Compound & System & Method & Remark & ⁶⁷Zn NMR quadrupolar coupling parameter C_Q [MHz] \\
\hline
amorphous oxide of In and Zn in the atomic ratio 1:2 & Zn atom (bonded to 4 O and 1 H; to 4 O without the defect; 1.87 Å from the defect) at an O vacancy with one H 2.4 Å away (charge -1; as H on metal; the missing O was bonded to 2 In and 2 Zn; the metals nearest to the vacant site are In at 1.8 Å, Zn at 2.2 Å, In at 2.4 Å, Zn at 2.4 Å and Zn at 3.5 Å) & LAK on r2SCAN geometries & such values missed their lab check; a learned potential made the glass; it may ionize in a larger cell; metals trap two of the electrons, and in HSE06 such forms are almost never as stable as charge +1 & -18.2 \\
amorphous oxide of Ga and Zn in the atomic ratio 1:1 & Zn atom (bonded to 4 O; 3.11 Å from the defect) at an O vacancy (charge +2; the missing O was bonded to 2 Ga and 1 Zn; nearest metals Zn at 1.5 Å, Ga at 2.1 Å, Ga at 2.9 Å, Zn at 3.1 Å and Ga at 3.3 Å) & LAK on r2SCAN geometries & such values missed their lab check; a learned potential made the glass; includes a lasting rearrangement of the glass & 19.4 \\
amorphous oxide of In and Zn in the atomic ratio 1:3 & Zn atom (bonded to 5 O; to 4 O without the defect; 2.68 Å from the defect) at interstitial H (charge -1; as a hydroxyl; nearest metals Zn at 2.4 Å, Zn at 2.7 Å, Zn at 2.7 Å, In at 2.8 Å and In at 2.9 Å) & LAK on r2SCAN geometries & such values missed their lab check; a learned potential made the glass; it may ionize in a larger cell; metals trap two of the electrons, and in HSE06 such forms are almost never as stable as charge +1; includes a lasting rearrangement of the glass & 21.2 \\
amorphous In-Zn oxide (In:Zn = 1:5) & Zn atom (bonded to 4 O at 1.93 to 2.20 Å), defect-free, quenched sample 5 & LAK on r2SCAN geometries & such values missed their lab check; a learned potential made the glass; the sign means little, as η is near 1 & 28.3 \\
amorphous oxide of Ga and Zn in the atomic ratio 2:1 & Zn atom (bonded to 4 O at 1.90 to 2.03 Å), quenched sample no. 7, free of defects & r2SCAN with semicore states & such values missed their lab check; a learned potential made the glass & 25.5 \\
amorphous oxide of Ga and Zn in the atomic ratio 1:2 & Zn atom (bonded to 4 O; to 5 O without the defect; 3.22 Å from the defect) at an O vacancy (charge 0; the missing O was bonded to 1 Ga and 3 Zn; nearest metals Zn at 1.4 Å, Zn at 1.8 Å, Zn at 1.8 Å, Ga at 3.2 Å and Zn at 3.2 Å) & LAK on r2SCAN geometries & such values missed their lab check; a learned potential made the glass; includes a lasting rearrangement of the glass & 38.0 \\
amorphous oxide of Ga and Zn in the atomic ratio 1:5 & Zn atom (bonded to 3 O and 1 H; to 4 O without the defect; 1.85 Å from the defect) at an O vacancy holding one H (charge +1; as H on metal; the missing O was bonded to 4 Zn; nearest metals Zn at 1.6 Å, Zn at 2.0 Å, Zn at 2.1 Å, Zn at 2.9 Å and Zn at 3.5 Å) & LAK on r2SCAN geometries & such values missed their lab check; a learned potential made the glass & 17.7 \\
amorphous oxide of In and Zn in the atomic ratio 1:1 & Zn atom (bonded to 4 O; 3.56 Å from the defect) at an O vacancy (charge +2; the missing O was bonded to 1 In and 2 Zn; nearest metals Zn at 2.0 Å, Zn at 2.1 Å, In at 2.2 Å, Zn at 3.4 Å and Zn at 3.6 Å) & HSE06 on r2SCAN geometries & such values missed their lab check; a learned potential made the glass & -28.1 \\
amorphous phase of InGaZnO4 (3 K/ps quench) & Zn atom (bonded to 4 O at 1.92 to 2.07 Å), quenched sample no. 6, free of defects & LAK on r2SCAN geometries & such values missed their lab check; a learned potential made the glass & 22.1 \\